Computed values

Within LDA against the same mixture relaxed again, La2Pd2Ge (C2/c) (compare: mixture) is found to have a LDA energy relative to the mixture of competing phases of 28 meV atom⁻¹.
W15IrC16 (Fmm2) (compare: mixture) was studied in LDA against the same mixture relaxed again, where its LDA energy relative to the mixture of competing phases equals 61 meV atom⁻¹.